First-principles data

We ran r2SCAN on Au3CuIr2Ni10 (space group Pmmm) (remark: doubtful: it includes the strain energy of another functional's geometry) and found that its formation energy is 0.13 eV per atom. We ran PET-OMat-S (machine-learned potential) on AsB4P2Sb (space group R3m) and found that its formation energy is 0.00 eV per atom.